Si₃Ge (P-4m2) with a substitutional Mg concentration of 7.5×10²⁰/cm³ (6.25% of Ge lattice sites), atomically ordered alloy, neutral dopants on a regular lattice, r2SCAN cell of the dopant-free crystal, SOC off; TASK on r2SCAN geometries (remark: not checked against measurements; its carriers are neither clearly free nor bound); E_c(0.33 of Γ→Z) − E_CBM in the undoped host 0.254 eV; change on doping of the conduction-band valley energy at 0.33 from Γ to Z relative to E_C -0.052 eV
Si₃Ge (P-4m2) with a substitutional Te concentration of 1.9×10²⁰/cm³ (1.56% of Ge lattice sites), atomically ordered alloy, neutral dopants on a regular lattice, r2SCAN cell of the dopant-free crystal, SOC off; LAK on r2SCAN geometries (remark: not checked against measurements; its carriers are neither clearly free nor bound); E_c(0.33 of Γ→Z) − E_CBM in the undoped host 0.156 eV